Simulation summary

compound	symmetry	system	theory	result
HgCd2SeS2	Cmc21	(310) surface	r2SCAN+rVV10	surface energy 0.42 J/m2
ScAlTiO5	Pnma, No. 62	-	DFT (r2SCAN)	volume 11.3 Å³/atom
ZrVSn	I4/mmm, No. 139	-	DFT (r2SCAN)	density 7.14 g/cm³; cohesive energy 4.94 eV/atom; states at Fermi level 0.361 per eV per atom
Ge2Nb2N5	P-3m1	-	DFT (r2SCAN)	formation energy -0.66 eV/atom